Calculated properties

orthorhombic V$_3$SnO$_8$ (Immm, orthorhombic) by GGA-PBEsol → Voigt-Reuss-Hill Poisson ratio ν$_{VRH}$ 0.307, polycrystalline longitudinal sound velocity 8.259 km/s, shear sound speed (polycrystalline) 4.362 km/s, elastic Debye temperature θ$_D$ 667.9 K
rhombohedral Ga$_2$Al$_5$Sb$_7$ (R3m, rhombohedral) by GGA-PBEsol → ΔE$_f$ -0.12 eV per atom
rhombohedral Ba$_4$N$_2$HBr (R$\bar{3}$m, rhombohedral), -1.5% isotropic strain within the (0001) plane by r²SCAN → static ε$_r$ 47.4
cubic ordered Hg$_{0.75}$Mg$_{0.25}$S (P$\bar{4}$3m, cubic) by PET-OMAD-S (machine-learned potential) → wavenumber of the lowest-lying optical phonon at the Brillouin zone centre (negative if imaginary) 20.00 cm^-1, lattice thermal conductivity at 300 K, averaged over x, y and z 0.753 W m-1 K-1, orientation-averaged phonon thermal conductivity at 300 K for isotopically pure material 0.753 W m-1 K-1
MnFe3 (Pm-3m) by r²SCAN (remark: doubtful) → crystallographic density D$_x$ 9.196 g/cm3, average distance from each atom to its closest neighbor 2.422 Å, a 3.425 Å, mean separation ⟨d⟩ between iron and its 12 closest neighbors 2.422 Å, mean separation ⟨d⟩ between manganese and its 12 closest neighbors 2.422 Å
hexagonal NbW$_4$VC$_6$ (P$\bar{6}$m2, hexagonal) by r²SCAN → average DOS within approximately ±0.4 eV of the Fermi level 0.406 states/eV per atom
AlBNAs (R3m) by PET-OMAD-S (machine-learned potential) → ΔE$_f$ -0.61 eV per atom
rhombohedral Sn$_3$SbO$_4$F$_3$ (R3, rhombohedral) by GGA-PBEsol → static ε$_r$ 25.0
tetragonal InTiAl$_2$Sb$_4$ (I$\bar{4}$, tetragonal) by DFT-LDA (remark: doubtful) → average DOS within approximately ±0.2 eV of the Fermi level 0.474 states/eV per atom
zinc-blende ZnS, [110]–[001] shear strain: +6.75% by r²SCAN → wavenumber of the lowest-lying optical phonon at the Brillouin zone centre (negative if imaginary) 264.6 cm^-1, ε$_∞$ (isotropic average) 5.464, mean long-wavelength refractive index 2.338 [observed: unstrained ZnS (sphalerite, F-43m): electronic permittivity = 5.2, refractive index = 2.37 (at 589 nm)]
HfZr3Pt2 (P4mm) by AM05 → average DOS within approximately ±0.2 eV of the Fermi level 0.509 states/eV per atom
monoclinic ordered KI$_{0.5}$Br$_{1.5}$ (C2/m, monoclinic) by B1WC → calculated E$_g$ 3.11 eV